Calculated properties

dissociation of adsorbed (CH₃)₂NNH₂ into adsorbed CH₃N(CH₂)NH₂ and H on Mo(110) with 2.3 preadsorbed Cp ligands per nm², supercell area of 1.75 nm² by optB88-vdW//rev-vdW-DF2 (remark: the same calculation in rev-vdW-DF2 missed its lab check on clean surfaces' barriers) => reaction barrier measured from the adsorbed reactant 0.55 eV
reaction CoCp(CO)2* → Co(CO)2* + (Cp)* on Si-terminated CoSi2(111) precovered with 16.1 Si per nm², supercell area of 1.49 nm² by RPBE//rev-vdW-DF2 (remark: DFT didn't follow the whole path; the reactant is unbound in this method, so this means little) => reaction barrier measured from the adsorbed reactant 0.44 eV
reaction Ni(CH2CHCH2)(Cp)* → Ni(CH2CHCH)(Cp)* + H* on Al/Ni-terminated NiAl(110) precovered with 3.0 (Cp) per nm², supercell area of 1.64 nm² by rev-vdW-DF2 (remark: this method missed its lab check on clean surfaces' barriers; the barrier may be too high, as the path starts above the reactants' lowest state) => reaction barrier measured from the adsorbed reactant 1.68 eV, TS energy vs. gas-phase reactant 1.14 eV
the reaction CHCHCHCHCCHCH* → CHCHCHCHC* + C2H2* on Al/Cu-terminated η2-CuAl(001) (axes b < c < a) by rev-vdW-DF2 (remark: this method missed its lab check; the surface itself rearranges; only an estimate, as no saddle converged) => reaction barrier measured from the adsorbed reactant 1.88 eV
reaction AlH2(dmap)* → AlH(dmap)* + H* on Al-terminated Ni2Al3(10-11), dmap: 1-dimethylamino-2-propoxide by rev-vdW-DF2 (remark: this method missed its lab check) => reaction barrier measured from the adsorbed reactant 0.53 eV, TS energy vs. gas-phase reactant -2.02 eV
NH* → H* + N* on NH-precovered Rh(211) (9.4 NH/nm²), supercell area of 1.07 nm² by optB88-vdW//rev-vdW-DF2 (remark: the same calculation in rev-vdW-DF2 missed its lab check on clean surfaces' barriers) => reaction barrier measured from the adsorbed reactant 0.87 eV, ETS(covered) − ETS(clean), both relative to the gas phase 1.08 eV
reaction SiH3N(CH3)2* → N(CH3)2* + SiH3* on Co/Si-terminated CoSi(100) precovered with 1.9 (EtCp) per nm², supercell area of 1.56 nm² by rev-vdW-DF2 (remark: this method missed its lab check on clean surfaces' barriers; an adsorbed state may be short-lived; it may split as it lands; only an estimate, as no saddle converged) => reaction barrier measured from the adsorbed reactant 0.83 eV
reaction Ni(CH₂CHCH₂)₂* → Ni(CH₂CHCH₂)* + CH₂CHCH₂* on Si-terminated NiSi₂(111) precovered with 5.2 CH₂CHCH₂ per nm², supercell area of 1.15 nm² by r2SCAN+rVV10//rev-vdW-DF2 (remark: the same calculation in rev-vdW-DF2 missed its lab check on clean surfaces' barriers; the surface itself rearranges; it may split as it lands; the layer has a lower arrangement that the search missed; the layer rearranges into a higher form than its reference, and a lower one may exist; the search may have missed a lower arrangement of the layer) => reaction barrier measured from the adsorbed reactant 0.61 eV